Computed values

Pt at an interstitial site (Ptᵢ) in ordered In₀.₂₅Al₀.₇₅P [#215] (alloy with ordered site occupancies) was studied in DD-RSH-CAM (remark: a lower state may be missing; this method missed its lab check), where its minimum stable charge q_min equals 0.00 e.
Pt at an interstitial site (Ptᵢ) in zinc-blende AlP was studied in DD-RSH-CAM (remark: a lower state may be missing; this method missed its lab check), where its minimum stable charge q_min equals 0.00 e.
Within r2SCAN with HSE06 band edges, Ta at an interstitial site (Taᵢ) in ordered Ga₀.₇₅Al₀.₂₅P [#215] (alloy with ordered site occupancies) (remark: a lower state may be missing; a further charge may be stable) is found to have a minimum stable charge q_min of -1 e.
Within HSE, Sb-site Re (Re_Sb) in rhombohedral Sb₂Te₃ (remark: a charge may not be stable; this method missed its lab check) is found to have a minimum stable charge q_min of -1 e.
Within r2SCAN+rVV10 with HSE06 band edges, interstitial Co in gamma-InSe [R3m] (remark: a lower state may be missing) is found to have a minimum stable charge q_min of 0.00 e.
Within DD-RSH-CAM, Si at an interstitial site (Siᵢ) in CuAu-ordered Ga₀.₅Al₀.₅As (alloy with ordered site occupancies) (remark: a lower state may be missing; a charge may not be stable; this method missed its lab check) is found to have a minimum stable charge q_min of -2 e.
Within HSE, B-site K (K_B) in Al₇BN₈ [#8] (alloy with ordered site occupancies) (remark: a further charge may be stable) is found to have a minimum stable charge q_min of -2 e.
Mg-site Pt (Pt_Mg) in ordered Mg₀.₂₅Zn₀.₇₅Se [#215] (alloy with ordered site occupancies) was studied in HSE (remark: a charge may not be stable), where its minimum stable charge q_min equals -2 e.
Within DD-RSH-CAM, P-site Sn (Sn_P) in ordered In₀.₅Al₀.₅P [#115] (remark: this method missed its lab check) is found to have a minimum stable charge q_min of -1 e.
Zr-site Pt (Pt_Zr) in ordered Hf₀.₅Zr₀.₅O₂ [#2] (alloy with ordered site occupancies) was studied in DD-RSH-CAM, where its minimum stable charge q_min equals -4 e.
Al-site Pd (Pd_Al) in luzonite Ga₀.₇₅Al₀.₂₅As (alloy with ordered site occupancies) was studied in r2SCAN with HSE06 band edges, where its minimum stable charge q_min equals -2 e.
Within HSE, Ge-site Au (Au_Ge) in alpha-GeSe [#62] (remark: a charge may not be stable; a further charge may be stable) is found to have a minimum stable charge q_min of -3 e.
Within HSE, Ti-site Mn (Mn_Ti) in tetragonal BaTiO₃ (remark: the perfect host is probably unstable at 0 K; a charge may not be stable; a further charge may be stable; this method missed its lab check) is found to have a minimum stable charge q_min of -3 e.
Ga-site Ir (Ir_Ga) in ordered Ga₀.₅Al₀.₅Sb [#115] (alloy with ordered site occupancies) was studied in r2SCAN+rVV10 with HSE06 band edges, where its minimum stable charge q_min equals -1 e.